* the reaction SiH2* → SiH* + H* on Ru(0001): rev-vdW-DF2 (remark: not checked against measurements) reaction energy relative to isolated adsorbed species, without coadsorbate interactions -0.13 eV
* CHCHCCH(ads) → C2H2(ads) + CHC(ads) on IrSi(011) with Si termination, axes b < a < c: RPBE//rev-vdW-DF2 (remark: not checked against measurements) reaction energy relative to isolated adsorbed species, without coadsorbate interactions 0.98 eV
* SiBr3CH3(ads) → SiBr3(ads) + CH3(ads) on C54-phase TiSi2(111) with Si termination: RPBE//rev-vdW-DF2 (remark: not checked against measurements) reaction energy relative to isolated adsorbed species, without coadsorbate interactions 0.12 eV
* Mo(CO)2(NO)(ads) → Mo(CO)(NO)(ads) + CO(ads) on Mo(111): r2SCAN+rVV10//rev-vdW-DF2 (remark: this method puts whole depositions too far uphill) reaction energy relative to isolated adsorbed species, without coadsorbate interactions -0.08 eV
* bond scission of adsorbed CH3NCH that gives CH3N* and CH* on the Al-terminated (110) surface of Al3Ta: optB88-vdW//rev-vdW-DF2 (remark: not checked against measurements) reaction energy relative to isolated adsorbed species, without coadsorbate interactions -0.72 eV
* conversion of surface-bound IrCl(CO)3 and Zn(C2H5) into surface-bound Zn(C2H5)Cl and Ir(CO)3 on Ir(111): r2SCAN+rVV10//rev-vdW-DF2 (remark: this method puts whole depositions too far uphill; a bond is so stretched that an adsorbate may be little more than its pieces) reaction energy relative to isolated adsorbed species, without coadsorbate interactions 0.13 eV
* amorphous SiO2 surface bearing 4.1 OH groups per nm², reaction O-H* + Ru(PhEt)(Et-chd) → O-Ru(PhEt)(Et-chd·H)* (Ru(PhEt)(Et-chd) = (1-ethyl-1,4-cyclohexadiene)(ethylbenzene)ruthenium) at a full inhibitor layer of butylphosphonic acid (bound by BuPO3H2 + OH* → PC4H10O3* + H2O; 3.4 per nm²), less one molecule per cell,, 1.45 nm² of surface per supercell: r2SCAN+rVV10 (remark: not checked against measurements; a spectator ligand has slipped on or left its metal; one patch of a glass that a learned potential made; the slab has a lower form) reaction energy to the adsorbed products, relative to the separated reactants 0.76 eV
* Al(acac)I2* → AlI2* + acac* on the Al/Ni-terminated NiAl(110) surface, acac: acetylacetonate: RPBE//rev-vdW-DF2 (remark: this method puts whole depositions too far uphill) reaction energy relative to isolated adsorbed species, without coadsorbate interactions -0.74 eV
* amorphous MoO3 with 4.1 OH per nm² (a model of molybdenum's native oxide), reaction O-H* + HfCl4 → O-HfCl3* + HCl at a full inhibitor layer of (dimethylamino)trimethylsilane (bound by SiMe3(NMe2) + H* → SiC3H9* + C2H7N; 2.7 per nm²), 1.46 nm² cell: HSE06-D3(BJ)//r2SCAN+rVV10 (remark: not checked against measurements; a surface atom is drawn up, over an unknown barrier; one patch of a glass that a learned potential made) energy of the separated products relative to the separated reactants 0.11 eV
* clean GaP(110), reaction Zn (adatom) + Ga (top layer) → Zn (top layer) + Ga (adatom) (an adatom's exchange into the top layer), 1.25 nm² cell: r2SCAN+rVV10 (remark: not checked against measurements) energy of reaction 0.18 eV, energy of reaction to the product, lowest-energy site found -0.27 eV
* clean Si(001)-2×1, reaction SnCl2(g) → SnCl2* (addition to dangling bonds; the Sn atom bridges the two sites) at the two atoms of one dimer (bare Ge and bare Ge), 2.36 nm² cell: RPBE//r2SCAN+rVV10 (remark: not checked against measurements) reaction energy with the separated reactants as the zero of energy, to the product -0.25 eV
* amorphous Ta2O5 surface bearing 4.7 OH groups per nm², reaction O-[C5H13O2Si]* + Ru(EtCp)2 → O-Ru(EtCp)* + [C5H13O2Si]EtCp (Ru(EtCp)2 = bis(ethylcyclopentadienyl)ruthenium) at a full inhibitor layer of trimethoxy(propyl)silane (bound by Si(nPr)(OMe)3 + H* → SiC5H13O2* + CH4O; 1.6 per nm²), 1.27 nm² of surface per supercell: HSE06-D3(BJ)//r2SCAN+rVV10 (remark: not checked against measurements; one patch of a glass that a learned potential made; the slab has a lower form) energy of the separated products relative to the separated reactants 4.38 eV
* CH3CH(C)NC(CH3)NCH(CH)CH3(ads) → CH3CH(C)NC(CH3)N(ads) + CH3CHCH(ads) on Co(0001): RPBE//rev-vdW-DF2 (remark: not checked against measurements) reaction energy relative to isolated adsorbed species, without coadsorbate interactions -0.67 eV
* the reaction Ru(EtCp)2* + H* → Ru(EtCp)* + EtCpH* on Ru/Si-terminated CsCl-type RuSi(110), EtCpH: 1-ethylcyclopentadiene: rev-vdW-DF2 (remark: this method puts whole depositions too far uphill) reaction energy relative to isolated adsorbed species, without coadsorbate interactions -1.05 eV
* dissociation of adsorbed MoO2(NH2)Cl2 into adsorbed MoO2(NH)Cl2 and H on Mo/N-terminated β-Mo2N(001): RPBE//rev-vdW-DF2 (remark: this method puts whole depositions too far uphill) reaction energy relative to isolated adsorbed species, without coadsorbate interactions 0.56 eV
* the reaction CH3CHC* → CH2CHC* + H* on Rh(211): optB88-vdW//rev-vdW-DF2 (remark: not checked against measurements) reaction energy relative to isolated adsorbed species, without coadsorbate interactions -0.30 eV
* amorphous MgSiO3, reaction Si-O + NH3 → Si-NH2 + H-O of one molecule with one Si-O bond, at one 1.65 Å bond picked for a low transition state, with the attacked Si bonded to 4 O, and the leaving O to 1 Si and 2 Mg at angles of 93° and 113° to the bond: r2SCAN+rVV10 (remark: this method missed its lab check on reaction energies; a learned potential made the glass; other bonds change too; the search is unsure in glasses with a metal) reaction energy relative to the gas-phase molecule and the pristine glass (negative = exothermic) 0.39 eV
* NH2/NH-terminated amorphous Si3N4 (4.3 NH2/nm², 4.3 NH/nm²), reaction N-H* + RuO4 → N-RuO3(OH)*, 1.16 nm² of surface per supercell: r2SCAN+rVV10 (remark: not checked against measurements; its edge-sharing tetrahedra may be unusually reactive; one patch of a glass that a learned potential made; the slab has a lower form) reaction energy to the adsorbed products, relative to the separated reactants -0.33 eV
* reaction Co(acac)* + H* → Co* + Hacac* on Si-terminated CoSi2(111), Hacac: acetylacetone (enol), acac: acetylacetonate: optB88-vdW//rev-vdW-DF2 (remark: this method puts whole depositions too far uphill) reaction energy relative to isolated adsorbed species, without coadsorbate interactions 0.41 eV
* W(C2H5)Cl4(ads) → WCl4(ads) + C2H5(ads) on W(110): r2SCAN+rVV10//rev-vdW-DF2 (remark: this method puts whole depositions too far uphill) reaction energy relative to isolated adsorbed species, without coadsorbate interactions -0.83 eV
* the reaction Mo(C6H6)2* → Mo(C6H6)* + C6H6* on Si-terminated tetragonal MoSi2(112): RPBE//rev-vdW-DF2 (remark: this method puts whole depositions too far uphill) reaction energy relative to isolated adsorbed species, without coadsorbate interactions -2.70 eV
* otherwise hydrogen-covered (000-1) face of 4H-SiC with bilayer steps, reaction CH3* + H* → CH4(g) (recombinative desorption) at an atom of a step's edge and the lower terrace's nearest (Si-CH3 and C-H), slab model with a 2.62 nm² lateral cell: RPBE//r2SCAN+rVV10 (remark: not checked against measurements; a state with two lone dangling bonds may have a lower, spin-polarized form) E_rxn to fully separated products 2.55 eV, reaction energy to the adsorbed products, before desorption 2.62 eV, desorption energy of the gaseous product -0.07 eV
* the reaction CHCHC* → CHC* + CH* on Si-terminated TaSi2(10-12): rev-vdW-DF2 (remark: not checked against measurements; the surface itself rearranges) reaction energy relative to isolated adsorbed species, without coadsorbate interactions 0.27 eV
* Si(111) with a monolayer of H (one on each outermost Si atom), etch step (*Si)3Si• + FNO(g) → (*Si)3SiF + NO(g) (the dangling bond taking F from FNO), simulation box with 1.15 nm² in-plane area: RPBE//r2SCAN+rVV10 (remark: not checked against measurements; other bonds change too) energy of the separated products relative to the separated reactants -2.52 eV, energy of reaction from infinitely separated reactants to surface-bound products prior to desorption -2.41 eV, desorption energy of the gas-phase product -0.11 eV